Computed values

Compound, Space group, Functional, VBM offset between the two spin channels [eV], Fully spin-polarised energy range at the bottom of the conduction band [eV]
Rb2HgAcF8, No. 2, r²SCAN, 0.21, 3.68